{"compound": "hexagonal TaCu₃Al₂", "space_group": "P6₃/mmc", "method": "HSE06 hybrid DFT", "calculated E_gap [eV]": 0.00}